DFT results

According to transition-state theory on rev-vdW-DF2//r2SCAN+rVV10 (no better than guessing on published processes), the initial uptake of tetrakis(dimethylamido)hafnium after the inhibitor butanal (100 Pa; a layer with a one-molecule gap in each cell wherever it stays) on clean W(110) vs. SiOCH modelled as methylated a-SiO2 with 2.8 Si-CH3/nm² and 1.4 OH/nm² (precursor pressure of 10 Pa) (remark: this method missed its lab check on sticking probabilities; first steps on ideal surfaces, not a film's selectivity; one patch of a glass that a learned potential made; the slab may have a lower form; this approach missed its lab check on selectivity; uptake on SiOCH may be too high; uptake on W(110) may be too high) has a log10 of the uptake rate ratio of W(110) to SiOCH at 150 °C of -7.2, a log10 of the uptake rate ratio of W(110) to SiOCH at 250 °C of -7.9 and a log10 of the uptake rate ratio of W(110) to SiOCH at 350 °C of -8.3.